Within r²SCAN, KNbSiO5 [P2_1/c] is found to have a net magnetic moment μ of 0.0 Bohr magnetons per atom.